First-principles data

Formula; Space group; System; Method; Mean outward shift of the defect site's first shell of neighbours [Å]; Largest shift of a host atom [Å]
ordered Ga₀.₅Al₀.₅Sb₀.₂₅As₀.₇₅; Amm2; neutral arsenic vacancy (V_As) (site 2 of 2), 48-atom simulation cell; PBEsol; -0.361; 0.616
InGa5P5Sb; P3m1; neutral P-on-Ga antisite (site 4 of 5), 36-atom cell; LDA; 0.045; 0.130
TiMo3N4; P-6m2; neutral Ti vacancy, under +1.5% of biaxial strain in the (0001) plane, 32-atom cell; PBE; 0.087; 0.194
PbSnSTe; R3m; neutral tin vacancy (V_Sn), 28-atom simulation cell; PBE; 0.078; 0.297
PdNiSi4; R-3m; neutral Si vacancy (10-fold site), 24-atom cell; PBEsol; -0.029; 0.117
GaAlO3; R3c; neutral Al vacancy, 40-atom cell; PBEsol; 0.163; 0.258
trigonal Te; P3₁21; neutral vacancy (V_Te), 27-atom simulation cell; PBE+D3(BJ); -0.219; 0.229
ordered Cs₀.₅Rb₀.₅O₃Cl; R3m; neutral chlorine vacancy (V_Cl) (site 1 of 2), 30-atom simulation cell; PBE; -0.461; 1.352